First-principles data

[r²SCAN] β-MgAgSb (P4/nmm): net magnetic moment = 0.0 μB/atom
[r2SCAN+rVV10] orthorhombic Ba3SiO (Pnma): net magnetic moment = 0.0 μB/atom
[r²SCAN] cubic BeZnSi (F-43m): net magnetic moment = 0.0 μB/atom
[r²SCAN] NaIrS2 (R-3m): net magnetic moment = 0.0 μB/atom
[r²SCAN] rhombohedral MgPt(BO3)2 (R-3): net magnetic moment = 0.0 μB/atom
[r2SCAN+rVV10] orthorhombic InSeCl (Pmn2_1): net magnetic moment = 0.0 μB/atom
[PBEsol] Sc2MoC2N (P63/mmc): net magnetic moment = 0.0 μB/atom
[r²SCAN] LiTl2ScCl6 (R-3): net magnetic moment = 0.0 μB/atom